When LiC₆ (P6₃/mmc, #194) is calculated with DFT-r2SCAN, the plasma energy in r2SCAN is 5.91 eV, the resistivity at 300 K of a square wire 8 nm wide in r2SCAN is 11.4 μΩ cm, the phonon-limited resistivity at 77 K by Ziman's formula in r2SCAN is 0.26 μΩ cm, the Drude lifetime of the electrons at 300 K in r2SCAN is 36.1 fs, the rise of the phonon-limited resistivity with temperature at 300 K in r2SCAN is 0.635 % per K and the ratio of the highest to the lowest resistivity by direction in r2SCAN is 7.94. Measurements on LiC6 (P6/mmm) find a plasma energy of 5.5 eV (in the basal plane, optical reflectance).